DFT results

[r2SCAN] monoclinic intermetallic FeCo3Pt in #11, (010) slab, 7.2 Å film: workfunction = 4.54 eV
[LDA] tetragonal intermetallic Mg4Sc3Ag in #123, (110) slab, 4.9 Å film: workfunction = 3.16 eV
[r2SCAN] TiVCrMn in P4mm, (110) surface, 10.2 Å film (remark: doubtful: the cells may be in different spin or electronic states, so their differences needn't come from the stated change): workfunction = 4.62 eV
[LDA] tetragonal intermetallic AuAl8 in #139, (100) slab, 8.5 Å film: workfunction = 4.08 eV
[HISS] tetragonal intermetallic ScPd4Au3 in #139, (100) slab, 8.2 Å film: workfunction = 4.71 eV
[vdW-DF-cx] orthorhombic intermetallic MgSc3In in #63, (001) slab, 4.6 Å film: workfunction = 2.90 eV
[EV93] tetragonal intermetallic Y2ZnIn in #123, (110) slab, 12.7 Å film: workfunction = 3.26 eV
[r2SCAN] intermetallic AuBi, (110) slab, about 10 Å thick, with Pd for the outermost Au: workfunction = 4.30 eV
[HSE03] tetragonal LaCuRhGe2 (lanthanum copper rhodium germanide) in #119, (100) slab, 4.2 Å film: workfunction = 3.71 eV
[PBEsol] Ta2NbGa2 in P4/mbm, (100) surface, 10.3 Å film: workfunction = 4.48 eV
[HISS] orthorhombic CuPSe in #62, (001) slab, 8.0 Å film: workfunction = 5.60 eV
[HSE06] Zr3NiCu2Al3 in P-62m, (10-10) surface, 22.5 Å film: workfunction = 3.27 eV